{"compound": "hydrogen-terminated silicon (111) surface (one H per topmost atom) after uptake of 5.2 HF per square nanometer", "system": "recoil ejection of H from the surface, 4.168 eV H recoil perpendicular to and away from the surface, site 1.44 Å below the outermost atom, 1 H–Si surface bond, cell area 1.15 nm², 0 K, one run", "method": "r2SCAN molecular dynamics", "maximum restoring force on the H atom [eV/Å]": 2.73, "displacement of H along the outward surface normal at the maximum restoring force [Å]": 1.15, "off-normal flight angle at the point of H escape [deg]": 74, "kinetic energy of H parallel to the surface at the moment of escape [eV]": 0.24, "kinetic energy of the substrate when H clears the surface [eV]": 0.07, "max atomic displacement (slab atoms, at the time of H escape) [Å]": 0.91}